Within PBEsol ΔSCF on r2SCAN+rVV10 geometries, a surface Mo atom (bonded to 10 Mo, and to O of the adsorbate; 0.1 Å above the adsorbate-free surface's top heavy atom; one of 2 alike) beside reacted MoOCl4 (split into ClMoO (on Mo) and 3 × Cl (on Mo)) on clean Mo(110) (θ = 0.89 nm⁻²) (remark: its lab check passed, but had no case like this; other products may be lower) is found to have a binding energy of the Mo 3d5/2 photoemission line (zero at the Fermi level, calibrated using one measured line) of 227.89 eV and a XPS chemical shift of Mo 3d5/2 from the substrate component of -0.01 eV.